At the OFR2 level, AlCoGaHfIr2Ti2 (I212121) (remark: doubtful: it includes the strain energy of another functional's geometry) shows a ΔE_mix vs. P-4m2 Ti2HfIr2CoAl2 and P-4m2 Ti2HfIr2CoGa2 of 3.226 meV/atom.